Relaxed structures from a DFT study of Ga2O3 (R-3c); corundum-type structure, in tension along [2-1-10]

They can include metastable forms, forms that only their symmetry keeps from distorting, and reference structures, such as a clean host or a free molecule. Many lattices were held, and may come from another functional.

The crystal (Ga2O3), relaxed in r2SCAN with its tensile strain held at 1% and its other strains free:
{"group": "C2/c", "cell": {"a": 8.617, "b": 5.044, "c": 5.326, "beta": 122.79}, "sites": [["Ga", "8f", 0.1049, 0.2493, 0.5668], ["O", "4e", 0, 0.4466, 0.75], ["O", "8f", 0.1516, 0.0986, 0.2495]]}

The crystal (Ga2O3), relaxed in r2SCAN with its tensile strain held at 2.5% and its other strains free:
{"group": "C2/c", "cell": {"a": 8.573, "b": 5.119, "c": 5.316, "beta": 122.89}, "sites": [["Ga", "8f", 0.1042, 0.2485, 0.5676], ["O", "4e", 0, 0.4465, 0.75], ["O", "8f", 0.1514, 0.0991, 0.2488]]}

The crystal (Ga2O3), relaxed in r2SCAN with its tensile strain held at 5% and its other strains free:
{"group": "C2/c", "cell": {"a": 8.507, "b": 5.244, "c": 5.299, "beta": 123.06}, "sites": [["Ga", "8f", 0.1034, 0.2471, 0.5694], ["O", "4e", 0, 0.445, 0.75], ["O", "8f", 0.1512, 0.1004, 0.248]]}

The crystal (Ga2O3), relaxed in r2SCAN with its tensile strain held at 7.5% and its other strains free:
{"group": "C2/c", "cell": {"a": 8.45, "b": 5.369, "c": 5.284, "beta": 123.2}, "sites": [["Ga", "8f", 0.1028, 0.2452, 0.5711], ["O", "4e", 0, 0.4413, 0.75], ["O", "8f", 0.1511, 0.1022, 0.248]]}

The crystal (Ga2O3), relaxed in r2SCAN with its tensile strain held at 10% and its other strains free:
{"group": "C2/c", "cell": {"a": 8.406, "b": 5.494, "c": 5.271, "beta": 123.34}, "sites": [["Ga", "8f", 0.1028, 0.2432, 0.5731], ["O", "4e", 0, 0.4354, 0.75], ["O", "8f", 0.1512, 0.1044, 0.2491]]}

The crystal (Ga2O3), relaxed in r2SCAN with its tensile strain held at 12.5% and its other strains free:
{"group": "C2/c", "cell": {"a": 8.366, "b": 5.619, "c": 5.251, "beta": 123.43}, "sites": [["Ga", "8f", 0.1045, 0.2644, 0.0785], ["O", "4e", 0, 0.0788, 0.25], ["O", "8f", 0.1519, 0.3937, 0.7539]]}

The crystal (Ga2O3), relaxed in r2SCAN with its tensile strain held at 15% and its other strains free:
{"group": "C2/c", "cell": {"a": 8.332, "b": 5.744, "c": 5.256, "beta": 123.75}, "sites": [["Ga", "8f", 0.1104, 0.2795, 0.0903], ["O", "4e", 0, 0.1043, 0.25], ["O", "8f", 0.1541, 0.3929, 0.7622]]}

The crystal (Ga2O3), relaxed in r2SCAN with its tensile strain held at 13.75% and its other strains free:
{"group": "C2/c", "cell": {"a": 8.346, "b": 5.681, "c": 5.252, "beta": 123.54}, "sites": [["Ga", "8f", 0.1071, 0.2723, 0.0845], ["O", "4e", 0, 0.0919, 0.25], ["O", "8f", 0.1529, 0.3933, 0.758]]}

The crystal (Ga2O3), relaxed in r2SCAN with its tensile strain held at 13.13% and its other strains free:
{"group": "C2/c", "cell": {"a": 8.357, "b": 5.65, "c": 5.25, "beta": 123.47}, "sites": [["Ga", "8f", 0.1055, 0.2675, 0.0811], ["O", "4e", 0, 0.0844, 0.25], ["O", "8f", 0.1523, 0.3934, 0.7557]]}

The crystal (Ga2O3), relaxed in r2SCAN with its tensile strain held at 11.63% and its other strains free:
{"group": "C2/c", "cell": {"a": 8.377, "b": 5.575, "c": 5.256, "beta": 123.37}, "sites": [["Ga", "8f", 0.1038, 0.2615, 0.0766], ["O", "4e", 0, 0.0734, 0.25], ["O", "8f", 0.1516, 0.3943, 0.752]]}

The crystal (Ga2O3), relaxed in r2SCAN with its tensile strain held at 12.07% and its other strains free:
{"group": "C2/c", "cell": {"a": 8.37, "b": 5.597, "c": 5.257, "beta": 123.4}, "sites": [["Ga", "8f", 0.104, 0.2626, 0.0773], ["O", "4e", 0, 0.0758, 0.25], ["O", "8f", 0.1518, 0.394, 0.7527]]}

The crystal (Ga2O3), relaxed in PBEsol with its tensile strain held at 1% and its other strains free:
{"group": "C2/c", "cell": {"a": 8.639, "b": 5.057, "c": 5.329, "beta": 122.84}, "sites": [["Ga", "8f", 0.1053, 0.2493, 0.5679], ["O", "4e", 0, 0.4474, 0.75], ["O", "8f", 0.1512, 0.0989, 0.2496]]}

The crystal (Ga2O3), relaxed in PBEsol with its tensile strain held at 2.5% and its other strains free:
{"group": "C2/c", "cell": {"a": 8.594, "b": 5.132, "c": 5.318, "beta": 122.96}, "sites": [["Ga", "8f", 0.1046, 0.2485, 0.5687], ["O", "4e", 0, 0.4474, 0.75], ["O", "8f", 0.1511, 0.0993, 0.2488]]}

The crystal (Ga2O3), relaxed in PBEsol with its tensile strain held at 5% and its other strains free:
{"group": "C2/c", "cell": {"a": 8.527, "b": 5.258, "c": 5.299, "beta": 123.11}, "sites": [["Ga", "8f", 0.1037, 0.2471, 0.5702], ["O", "4e", 0, 0.4458, 0.75], ["O", "8f", 0.1509, 0.1004, 0.2482]]}

The crystal (Ga2O3), relaxed in PBEsol with its tensile strain held at 7.5% and its other strains free:
{"group": "C2/c", "cell": {"a": 8.472, "b": 5.383, "c": 5.282, "beta": 123.21}, "sites": [["Ga", "8f", 0.1031, 0.2455, 0.5718], ["O", "4e", 0, 0.4424, 0.75], ["O", "8f", 0.1509, 0.1021, 0.2484]]}

The crystal (Ga2O3), relaxed in PBEsol with its tensile strain held at 10% and its other strains free:
{"group": "C2/c", "cell": {"a": 8.423, "b": 5.508, "c": 5.265, "beta": 123.34}, "sites": [["Ga", "8f", 0.1029, 0.2433, 0.5736], ["O", "4e", 0, 0.4368, 0.75], ["O", "8f", 0.151, 0.104, 0.2497]]}

The crystal (Ga2O3), relaxed in PBEsol with its tensile strain held at 15% and its other strains free:
{"group": "C2/c", "cell": {"a": 8.354, "b": 5.758, "c": 5.25, "beta": 123.85}, "sites": [["Ga", "8f", 0.1102, 0.2785, 0.0906], ["O", "4e", 0, 0.1012, 0.25], ["O", "8f", 0.1539, 0.3933, 0.7622]]}

The crystal (Ga2O3), relaxed in PBEsol with its tensile strain held at 13.75% and its other strains free:
{"group": "C2/c", "cell": {"a": 8.369, "b": 5.696, "c": 5.247, "beta": 123.63}, "sites": [["Ga", "8f", 0.1063, 0.2693, 0.0833], ["O", "4e", 0, 0.0863, 0.25], ["O", "8f", 0.1525, 0.3938, 0.7571]]}

The crystal (Ga2O3), relaxed in PBEsol with its tensile strain held at 13.13% and its other strains free:
{"group": "C2/c", "cell": {"a": 8.376, "b": 5.665, "c": 5.249, "beta": 123.56}, "sites": [["Ga", "8f", 0.1052, 0.266, 0.0808], ["O", "4e", 0, 0.0808, 0.25], ["O", "8f", 0.1521, 0.394, 0.7552]]}

The crystal (Ga2O3), relaxed in PBEsol with its tensile strain held at 12.5% and its other strains free:
{"group": "C2/c", "cell": {"a": 8.384, "b": 5.633, "c": 5.252, "beta": 123.49}, "sites": [["Ga", "8f", 0.1043, 0.2631, 0.0785], ["O", "4e", 0, 0.0758, 0.25], ["O", "8f", 0.1517, 0.3944, 0.7535]]}

The crystal (Ga2O3), relaxed in PBEsol with its tensile strain held at 11.91% and its other strains free:
{"group": "C2/c", "cell": {"a": 8.392, "b": 5.604, "c": 5.255, "beta": 123.47}, "sites": [["Ga", "8f", 0.1037, 0.2609, 0.0769], ["O", "4e", 0, 0.0717, 0.25], ["O", "8f", 0.1515, 0.3947, 0.7522]]}

The crystal (Ga2O3), relaxed in RPBE with its tensile strain held at 1% and its other strains free:
{"group": "C2/c", "cell": {"a": 8.801, "b": 5.153, "c": 5.445, "beta": 122.76}, "sites": [["Ga", "8f", 0.1052, 0.2493, 0.5678], ["O", "4e", 0, 0.4462, 0.75], ["O", "8f", 0.1515, 0.0989, 0.2496]]}

The crystal (Ga2O3), relaxed in RPBE with its tensile strain held at 2.5% and its other strains free:
{"group": "C2/c", "cell": {"a": 8.754, "b": 5.23, "c": 5.438, "beta": 122.89}, "sites": [["Ga", "8f", 0.1044, 0.2483, 0.5685], ["O", "4e", 0, 0.4454, 0.75], ["O", "8f", 0.1513, 0.0996, 0.2489]]}

The crystal (Ga2O3), relaxed in RPBE with its tensile strain held at 5% and its other strains free:
{"group": "C2/c", "cell": {"a": 8.681, "b": 5.357, "c": 5.425, "beta": 123.05}, "sites": [["Ga", "8f", 0.1034, 0.2467, 0.0701], ["O", "4e", 0, 0.4425, 0.25], ["O", "8f", 0.1511, 0.1014, 0.7485]]}

The crystal (Ga2O3), relaxed in RPBE with its tensile strain held at 7.5% and its other strains free:
{"group": "C2/c", "cell": {"a": 8.62, "b": 5.485, "c": 5.412, "beta": 123.12}, "sites": [["Ga", "8f", 0.1028, 0.2445, 0.0716], ["O", "4e", 0, 0.437, 0.25], ["O", "8f", 0.1511, 0.1037, 0.7494]]}

The crystal (Ga2O3), relaxed in RPBE with its tensile strain held at 12.5% and its other strains free:
{"group": "C2/c", "cell": {"a": 8.534, "b": 5.74, "c": 5.385, "beta": 123.1}, "sites": [["Ga", "8f", 0.1067, 0.2713, 0.0833], ["O", "4e", 0, 0.0926, 0.25], ["O", "8f", 0.1528, 0.3919, 0.7587]]}

The crystal (Ga2O3), relaxed in RPBE with its tensile strain held at 8.75% and its other strains free:
{"group": "C2/c", "cell": {"a": 8.595, "b": 5.549, "c": 5.405, "beta": 123.14}, "sites": [["Ga", "8f", 0.1029, 0.2425, 0.073], ["O", "4e", 0, 0.4326, 0.25], ["O", "8f", 0.1512, 0.1049, 0.7506]]}

The crystal (Ga2O3), relaxed in RPBE with its tensile strain held at 11.87% and its other strains free:
{"group": "C2/c", "cell": {"a": 8.54, "b": 5.708, "c": 5.389, "beta": 123.13}, "sites": [["Ga", "8f", 0.1052, 0.2329, 0.5804], ["O", "4e", 0, 0.414, 0.75], ["O", "8f", 0.1523, 0.1076, 0.2564]]}

The crystal (Ga2O3), relaxed in RPBE with its tensile strain held at 11.25% and its other strains free:
{"group": "C2/c", "cell": {"a": 8.55, "b": 5.676, "c": 5.393, "beta": 123.15}, "sites": [["Ga", "8f", 0.1043, 0.2358, 0.578], ["O", "4e", 0, 0.4192, 0.75], ["O", "8f", 0.1519, 0.1072, 0.2547]]}

The crystal (Ga2O3), relaxed in RPBE with its tensile strain held at 10% and its other strains free:
{"group": "C2/c", "cell": {"a": 8.571, "b": 5.613, "c": 5.399, "beta": 123.16}, "sites": [["Ga", "8f", 0.1032, 0.2403, 0.5748], ["O", "4e", 0, 0.4276, 0.75], ["O", "8f", 0.1514, 0.106, 0.252]]}

The crystal (Ga2O3), relaxed in RPBE with its tensile strain held at 10.64% and its other strains free:
{"group": "C2/c", "cell": {"a": 8.56, "b": 5.645, "c": 5.396, "beta": 123.16}, "sites": [["Ga", "8f", 0.1036, 0.2383, 0.0762], ["O", "4e", 0, 0.4238, 0.25], ["O", "8f", 0.1516, 0.1066, 0.7532]]}
